Computed values

formula; symmetry; case; theory; remark; formation energy E_f [eV]
HfSiC2; P63mc; neutral silicon-on-carbon antisite (next to 1 Hf and 3 Si), under +0.8% of biaxial strain in the (0001) plane (on the ordered crystal's own axes), 32-atom cell, from the pure elements; PBE; doubtful: it includes the strain energy of another functional's geometry; 1.02
GeSiO4; P-421m; neutral Si vacancy, 24-atom cell, from the pure elements; PBE; -; 13.70